[r2SCAN] Ba2 In6 Pd1 Rh1 (space group Immm, #71): volume = 28 A^3/atom
[r2SCAN+rVV10] AuAsS (space group Pca21): volume = 22 A^3/atom
[r2SCAN] Ga1.5As0.5O3 (space group C2/m, #12), substitutionally disordered alloy (remark: The cell didn't keep the structure that is given, since its atoms moved up to 1.1 Å from their sites, so its values are those of a distorted form): volume = 11 A^3/atom
[r2SCAN+rVV10] Cd0.75Ti0.25S (space group P63mc, #186), substitutionally disordered alloy: volume = 25 A^3/atom
[r2SCAN+rVV10] Cd0.886Mg0.114Te (space group F-43m), random alloy: volume = 34 A^3/atom
[r2SCAN] ZnO0.923S0.077 (space group F-43m, #216), substitutionally disordered alloy: volume = 12 A^3/atom
[r2SCAN] LaRhSn (space group P-62m): volume = 23 A^3/atom
[r2SCAN] CuAl0.367Sc0.633O2 (space group P63/mmc), random alloy: volume = 12 A^3/atom